PtPdB (No. 31), periodic 1/1 multilayer
functional: r2SCAN
mean distance from Pt to its 3 nearest neighbours: 2.101 Å